Computed values

* cubic elemental tantalum (space group Im$\bar{3}$m, cubic), randomly distributed substitutional Hf on Ta sites, N$_{defects}$/N$_{sites}$ = 3.0/100: DFT-PBEsol g(E$_F$), electronic density of states per atom at the Fermi level 1.2 states/(eV atom)